First-principles data

With r2SCAN+rVV10, we obtain for tetrakis(dimethylamido)molybdenum adsorbed on a full inhibitor layer of acetylacetone (enol) (bound by Hacac → C5H7O2* + ½ H2; 2.7 per nm²), less one molecule per cell, on clean W(110) (simulation cell cross-section 1.48 nm²) (remark: it binds more strongly between the inhibitors) a shortest distance from the molecule's H to the surface's W of 2.34 Å, a height of the precursor's Mo above the undisturbed layer's top heavy atom of 2.5 Å and a net Bader charge of the adsorbed molecule of 0.27 e.